First-principles data

Calculations on FeMnW4B4 [P4/m, tetragonal] with PBEsol yield a magnetic moment of 0.36 μB per atom.

Calculations on A-type Pr2O3 [P-3m1] (+2% biaxial strain in the (10-10) plane, other dimensions held) with PBE yield a magnetic moment of 0.80 μB per atom.

Calculations on L10 FeNi (ε_biax = -2% in the (001) plane) with PBEsol yield a magnetic moment of 1.53 μB per atom. In the lab, unstrained Fe0.5Ni0.5 (alloy, Fm-3m) shows a saturation moment per atom of 1.56 μB (single crystal, 300 K, disordered, volume magnetization).

With LDA, we obtain for FeSe [P6_3/mmc, hexagonal] (uniaxial [1-100] strain of -1.5%) a magnetic moment of 0.76 μB per atom.

Calculations on VNi4GeO8 [Imm2, orthorhombic] with PBE+U yield a magnetic moment of 0.07 μB per atom.

Calculations on a freestanding sheet of FeScCl6 with HSE06 yield a magnetic moment of 0.62 μB per atom.

Calculations on VTiNb2O8 [Cm, monoclinic] with PBEsol yield a magnetic moment of 0.18 μB per atom.

With WC, we obtain for VAlTe4 [P-6m2, hexagonal] a magnetic moment of 0.14 μB per atom.

Calculations on ilmenite-type GeMnO3 with LDA (remark: not the ground state) yield a magnetic moment of 1.00 μB per atom.

With PBE, we obtain for Fe2Rh2In2Pb3 [Fmmm] a magnetic moment of 0.00 μB per atom.

With r2SCAN, we obtain for Bi2SbNi3O9 [C2/m, monoclinic] a magnetic moment of 0.33 μB per atom.

With PBEsol, we obtain for Ga2Al2Fe7 [P-6m2, hexagonal] a magnetic moment of 1.34 μB per atom.

Calculations on ordered Ba0.5Ca0.5MnO3 [P4/mmm, tetragonal] (ε_biax = +1% in the (001) plane) with PBE (remark: not the ground state) yield a magnetic moment of 0.60 μB per atom.

With LDA (VWN), we obtain for CoNi4Pd5 [P-6m2] (on the lattice of CoNi4Cu5) a magnetic moment of 0.57 μB per atom.

Calculations on a freestanding sheet of SnVS4 with LDA yield a magnetic moment of 0.04 μB per atom.

Calculations on Cd2Ni3Co3N2 [Pmmm, orthorhombic] (uniaxial [100] strain of +4.5%) with PBEsol yield a magnetic moment of 0.35 μB per atom.

Calculations on tetragonal La2CoO4 [I4/mmm] (+2% biaxial strain in the (110) plane) with PBE yield a magnetic moment of 0.23 μB per atom.

With SCAN, we obtain for FeSr3N3 [P6_3/m, hexagonal] a magnetic moment of 0.00 μB per atom.

With PBE, we obtain for CuNiCo2 [P-6m2, hexagonal] a magnetic moment of 0.99 μB per atom.

With r2SCAN, we obtain for MnGeS2 [C2/m, monoclinic] a magnetic moment of 0.00 μB per atom.

With PBE, we obtain for Cu2Co [P-3m1, trigonal] a magnetic moment of 0.53 μB per atom.

Calculations on cubic perovskite KNiF3 [Pm-3m] (+3% biaxial strain in the (001) plane, other dimensions held) with PBE yield a magnetic moment of 0.00 μB per atom.

Calculations on FeMnSr2O6 [P4/mmm, tetragonal] with revPBE yield a magnetic moment of 0.66 μB per atom.

Calculations on Pt2CoFeB2 [Fmm2, orthorhombic] with LDA yield a magnetic moment of 0.54 μB per atom.

With PBE, we obtain for Fe6As2P [Imm2] a magnetic moment of 1.05 μB per atom.

With PBE, we obtain for IrCo2 [I4/mmm, tetragonal] (constrained to the Co2Cu lattice) (remark: doubtful) a magnetic moment of 0.88 μB per atom.

With PBE, we obtain for FeAgK2F6 [Fm-3m, cubic] (uniaxial [111] strain of +1%) (remark: not the ground state) a magnetic moment of 0.50 μB per atom.

Calculations on FeMnP2S6 [C2, monoclinic] (uniaxial [010] strain of +2.25%) with rev-vdW-DF2 yield a magnetic moment of 0.80 μB per atom.

With optB86b-vdW, we obtain for TiCo [Pm-3m, cubic] a magnetic moment of 0.36 μB per atom.

Calculations on VLi5F8 [Cmmm, orthorhombic] with PBE+U yield a magnetic moment of 0.14 μB per atom.

Calculations on GaAg4Mn2Si [R-3m, rhombohedral] with PBE yield a magnetic moment of 1.02 μB per atom.

Calculations on TiMo3Co8 [P-4m2] with PBEsol (remark: doubtful) yield a magnetic moment of 0.30 μB per atom.